Al-terminated NiAl(100) with one Al atom in the surface plane replaced by Pt; RPBE on rescaled rev-vdW-DF2 geometries (remark: the same calculation in rev-vdW-DF2 missed its lab check on pure metals; the clean slab may be magnetic); formation energy of substitutional Pt on the Al site (referenced to the elemental solids): -0.94 eV
(001) facet of monoclinic-phase HfO₂, fluorinated to 7.6 bridging F per nm², O atom (bonded to C) of intact adsorbed CO2, coverage 0.95 per nm²; r²SCAN on r²SCAN+rVV10 geometries (remark: one of several forms of this termination; the surface is metastable, as it has a lower form); ground-state QTAIM charge of O: -1.07 e
Si-terminated TaSi₂(10-12) with one Si atom in the surface plane replaced by Ir, Ir relaxes off the site; RPBE on rescaled rev-vdW-DF2 geometries (remark: the same calculation in rev-vdW-DF2 missed its lab check on pure metals); formation energy of substitutional Ir on the Si site (referenced to the elemental solids): 1.22 eV; energy change on moving the impurity to this site from an equivalent site 4.2 Å below the surface: 0.07 eV
antipolar orthorhombic (Pbca) HfO2 with Ce on 12.5% of the cation sites, clamped to the polar phase's (111) plane at -2% biaxial strain, in its own lowest orientation, one quasi-random Hf28Ce4O64 cell; DFT (PBEsol) (remark: not checked against measurements); pseudocubic lattice parameter, shortest axis: 5.025 angstrom; middle pseudocubic lattice parameter: 5.076 angstrom; pseudocubic long-axis length: 5.214 angstrom
α-aluminium oxide, Se substitutional on O, charge +1, spin 1/2, about C2 symmetry, nucleus: Se with 4 Al at 2.18 to 2.33 Å, part of the defect and with the most spin; hybrid DFT (HSE06) (remark: this charge is never the stable one; the isotropic part lacks core polarization; in a test radical the isotropic part was over 25% off the all-electron value); ⁷⁷Se A-tensor principal component of least magnitude: -353 MHz; principal ⁷⁷Se hyperfine coupling constant (second largest in magnitude): -357 MHz; largest-magnitude principal value of the ⁷⁷Se hyperfine tensor: 804 MHz
H2O adsorbed on Rh(111) precovered with 1.9 (EtCp) per nm², 1.57 nm² cell; rev-vdW-DF2 (remark: this method missed its lab check on clean surfaces); binding energy to the surface (negative if bound): -0.44 eV
cubic trinickel silicide (No. 221), phosphorus trapped by the silicon vacancy; PBEsol on rescaled r²SCAN geometries (remark: not checked against measurements; the small cell strains the interstitial, raising its energy); log₁₀(N_vac/N_host) for a trapped P fraction of 0.5 at T = 100 °C: -85.5; log₁₀(N_vac/N_host) for a trapped P fraction of 0.5 at T = 400 °C: -47.4; log₁₀(N_vac/N_host) for a trapped P fraction of 0.5 at T = 800 °C: -29.8
clean GaN(10-10) slab, F atom (bonded to W, and to Ga of the surface; F-W 2.07 Å, F-surface Ga 1.98 Å) of intact adsorbed WF6, coverage 1.01 per nm²; PBEsol ΔSCF on r²SCAN+rVV10 geometries (remark: its lab check passed, but had no case like this; partly dissociated, with a bond stretched by over 18%); F 1s binding energy (referenced to the vacuum level of the adsorbate-free surface, calibrated to one measured line): 690.48 eV
hydroxylated anatase TiO2(001), with 4.7 terminal OH per nm², Cl atom (bonded to Si; one of 2 alike) of intact adsorbed SiCl4, coverage 0.78 per nm²; HSE06 ΔSCF on r²SCAN+rVV10 geometries (remark: its lab check passed, but had no case like this; the real surface's full reconstruction is left out); Cl 2p3/2 binding energy (referenced to the vacuum level of the adsorbate-free surface, calibrated to one measured line): 205.12 eV
Ge(100)-(2×1), with one OH and one H on each dimer, and every OH on the same side of the row, C atom (in C4H13N2Si; bonded to 3 H and N; one of 4 alike) of the adsorbed product of the step O-H* + SiH(NMe2)3 → O-SiH(NMe2)2* + HNMe2, coverage 0.78 per nm²; HSE06 ΔSCF on r²SCAN+rVV10 geometries (remark: its lab check passed, but had no case like this; the product may have lower forms); C 1s binding energy (referenced to the vacuum level of the adsorbate-free surface, calibrated to one measured line): 290.59 eV
cubic boron arsenide (No. 216), Cr substitutional on B, neutral, 3 unpaired electrons; PBEsol (partly with r²SCAN force constants) + T-matrix (remark: not checked against measurements; leaves out scattering by the defect's spin or reorientation; from a small supercell, whose images affect the defect strongly; rough, as an atom is too loosely held to be harmonic); ν_res, lowest resonant scattering frequency of phonons, sharp or broad, from phase shifts: 0.94 THz
reaction Ir(C2H4)2(acac)* → Ir(C2H4)2* + acac* on Ir(111) precovered with 5.6 CO per nm², 1.61 nm² cell, acac: acetylacetonate; RPBE//rev-vdW-DF2 (remark: DFT didn't follow the whole path); transition-state energy relative to the gas-phase reactant: 2.90 eV
N at a subsurface interstitial site of the Al/Ir-terminated IrAl(110) surface, the most weakly bound atom of an adsorbed layer of 5.9 N atoms/nm² (3 per cell), with the others left on the surface, most stable site 2.15 to 4.3 Å deep; r²SCAN+rVV10 on rescaled rev-vdW-DF2 geometries (remark: the same calculation in rev-vdW-DF2 missed its lab check on pure metals; the layer reconstructs the surface, and other reconstructions may be lower; a whole plane shifted sideways, so it may depend on the slab's size; reference state: metastable, as a structure with two adatoms bonded lies lower); relative energy vs. surface N: 2.84 eV
H-terminated Si₀.₅Ge₀.₅(100)-(2×1) with one H per dimer atom, etch step (*Ge)2(*SiH)Ge• + HCl(g) → (*Ge)2(*SiH)GeCl + H(g) (the dangling bond taking Cl from HCl), 1.22 nm² cell; r²SCAN+rVV10 (remark: one random arrangement of the alloy); difference in outward supercell dipole between the transition state and the starting surface (TS minus surface): -0.25 e Å; charge q on the reacting Ge at the TS geometry by Hirshfeld partitioning: 0.09 e; charge q on the reacting Cl at the TS geometry by Hirshfeld partitioning: -0.14 e; charge q on the reacting H at the TS geometry by Hirshfeld partitioning: -0.02 e; shift in the out-of-plane dipole per cell relative to the pre-step surface (positive toward vacuum, after reaction and loss of any volatile product): -0.21 e Å
interstitial O near the HfO₂/Ge(001) interface, 5.9 Å into the amorphous HfO2 from interface 1, the upper (001) face of Ge against HfO2, bonded to 3 Hf + 1 O at charge 0, bonded to 3 Hf at charge -2; DFT (r2SCAN) (remark: one site in one model; includes a wider rearrangement of the stack; the defect moves or rebonds away from this site; its depth differs with its charge; the same calculation in HSE06 missed its lab check); Hubbard U of the defect level, U_eff, with q = -1 as the middle charge state: -1.26 eV
α-quartz silicon dioxide, pair made of a Ge substitutional on Si and a Zr substitutional on Si, charge -1, spin 1/2, about C1 symmetry, nucleus: O with 1 Si at 1.59 Å and 1 Ge at 1.81 Å, 1.81 Å from the atom with the most spin; hybrid DFT (HSE06) (remark: a lower, rearranged state exists); N_p↑ − N_p↓ in the atom's PAW sphere: 0.032 electrons
cubic yttrium(III) oxide, pair made of an Al substitutional on Y and an Al substitutional on Y, charge +1, spin 1/2, on the Y site with 6 O at a mean 2.28 Å and the Y site with 6 O at a mean 2.28 Å, about C1 symmetry, nucleus: Y with 6 O at 2.21 to 2.50 Å, 2.5 Å from the atom with the most spin, mean of 2 alike; hybrid DFT (HSE06) (remark: a lower, rearranged state exists; the isotropic part lacks core polarization); ⁸⁹Y hyperfine A-tensor eigenvalue of smallest magnitude: 4.38 MHz; ⁸⁹Y HFC principal value (middle in magnitude): 4.45 MHz; largest-magnitude principal value of the ⁸⁹Y hyperfine tensor: 4.97 MHz
the reaction SiH3F* → SiH3* + F* on Si-terminated HfSi(210) (axes b < c < a); RPBE//rev-vdW-DF2; forward barrier E_a,fwd, referenced to the adsorbed reactant: 0.65 eV; transition-state energy relative to the gas-phase reactant: -0.12 eV
Si3N4 on the polar faces of Al0.25Ga0.75N, Si atom (bonded to 4 N at 1.66 to 1.87 Å; 1.8 Å from the defect's centre; 2.9 Å into the amorphous Si3N4 from the interface at the N face (000-1) of Al0.25Ga0.75N) at an N vacancy (charge +1; 2.3 Å into the amorphous Si3N4 from the interface at the N face (000-1) of Al0.25Ga0.75N) in a stack; PBEsol ΔSCF on HSE06 geometries (remark: atoms' shifts narrowly missed their lab check; one small model of the interface; includes a wider rearrangement of the stack; a bond of the stack has broken; a lower structure may be missing; the frozen core made Si's shifts 12% too large in test molecules); Si 2p BE shift vs. the same atom without the defect: -0.01 eV; initial-state part of the defect-induced Si 2p BE shift (same atom, with vs. without the defect): -0.27 eV; final-state relaxation contribution to the Si 2p BE shift vs. the same atom with no defect: 0.26 eV
hexagonal La2O3 (P-3m1), Co on La's site, charge +3, spin 5/2, about Cs symmetry, nucleus: Co with 4 O at 1.79 to 1.83 Å, part of the defect and with the most spin; hybrid DFT (HSE06) (remark: not checked against measurements; a lower, rearranged state exists); ⁵⁹Co nuclear quadrupole coupling constant: 62.0 MHz; asymmetry parameter of the electric-field-gradient (EFG) tensor: 0.02
AlN:C (P63mc, [C] = 3.0×10²¹ cm⁻³, 6.25% of Al sites), periodic array of neutral dopants, at the undoped r2SCAN lattice, site symmetry m, no spin-orbit coupling; LAK on r²SCAN geometries (remark: not checked against measurements); energy of the lowest majority-spin VBM-derived level relative to the undoped VBM: -0.048 eV; majority-spin spectral weight of the lowest VBM sublevel: 70 %; ΔE_VBM (doped − undoped, 2nd-lowest sublevel, maj. spin): 0.637 eV; majority-spin spectral weight of the second-lowest VBM sublevel: 12 %
β-Si₃N₄(0001) surface with 6.0 NH₂/nm² and 6.0 NH/nm², reaction N-H* + HfI4 → N-HfI3* + HI (first ligand exchange), 1.50 nm² cell; HSE06-D3(BJ)//r²SCAN+rVV10 (remark: r2SCAN+rVV10 missed its lab check on barriers; a lower path may exist; the path ends above the lowest product, and the step's own rise may be far lower); E_a,overall incl. desorption (largest energy increase from any state to a later one): 1.20 eV
excess Ga atom in non-crystalline LaAlO₃, charge +3, mean over cells; r²SCAN+rVV10 on r²SCAN geometries (remark: not checked against measurements; a learned potential made the glass; a lower path may be missing; the glass settles at the lowest site, which raises the barrier); energy barrier to migrate 10 Å from the most stable site: 3.40 eV
rhombohedral YOF (R-3m), K on Y's site; hybrid DFT (HSE06) (remark: a charge may not be stable); photoluminescence linewidth at 300 K for recombination of a conduction-band electron with the defect in charge state -1: 0.71 eV
amorphous In-Zn oxide (In:Zn = 2:1), O atom (bonded to 3 In and 1 Zn at 2.12 to 2.27 Å), defect-free, quenched sample 7; HSE06 on r²SCAN geometries (remark: such values missed their lab check; a learned potential made the glass); ¹⁷O quadrupole coupling C_Q (eQV_zz/h): -2.82 MHz
ZrO₂, o-phase, Pbca, antipolar, clamped to the polar phase's (011) plane at +2% biaxial strain, in its own lowest orientation; DFT (r2SCAN) (remark: not checked against measurements); relative energy with respect to the ferroelectric Pca2_1 film: 5.2 meV per formula unit
atomic Si on the stepped (10-15) facet of Ru, 1.0 Si atoms/nm², most stable site; RPBE on rescaled rev-vdW-DF2 geometries (remark: the same calculation in rev-vdW-DF2 missed its lab check on pure metals); energy of Si(s) → adsorbed Si, negative if exothermic: -1.92 eV
zircon-type hafnium orthosilicate, pair made of a Ti substitutional on Hf and an O vacancy defect, charge -2, spin 1, about Cs symmetry, nucleus: Si with 3 O at 1.69 to 1.70 Å, 2.85 Å from the atom with the most spin; r²SCAN on HSE06 geometries; ∫(ρ↑ − ρ↓) dV over the atom's Voronoi cell: 0.058 electrons
hexagonal vanadium disilicide (No. 180), isolated [2-1-10] nanowire with a diameter of 0.97 nm, made, 27 atoms per repeat, as V9Si18, 300 K, current along the wire; DFT (r2SCAN) (remark: not checked against measurements; partly reconstructed from the ideal cut; magnetic here, unlike the bulk, perhaps spuriously); ballistic conductance: 3.15 G₀; ballistic Landauer conductance per cross-sectional area G/A: 0.328 ×10¹⁵ S/m²; (G_bal/A)/(G_bal/A)_bulk: 0.803; electrical conductivity normalized to the bulk value for the same constant relaxation time: 1.12; relative contribution of the majority spin channel to the total ballistic conductance: 49 %
silicon, pair made of S on a lattice site and Ni in an interstitial position, charge 0, Cs symmetry, atom: the defect's S, with 1 Ni and 3 Si as neighbours; PBEsol at r²SCAN's lattice; largest wavenumber from the one-atom partial Hessian (rest of the 64-site supercell frozen, one k-point): 336 cm-1
uncovered GaAs(110) surface, reaction InMe3 → InMe2* + Me* (dissociative adsorption), 1.35 nm² cell; HSE06-D3(BJ)//r²SCAN+rVV10 (remark: not checked against measurements); reactant adsorption energy (negative if bound): -1.32 eV; energy of reaction, from isolated reactants to product: -2.03 eV
indium(III) phosphide, pair made of a P-on-In antisite defect and a P-on-In antisite defect, charge +2, atom: In with 4 P at 2.53 to 2.65 Å, 4.1 Å from the defect; DFT (r2SCAN); In Bader charge q (ground state): 0.83 e; defect-induced change in the Bader charge on indium: 0.01 e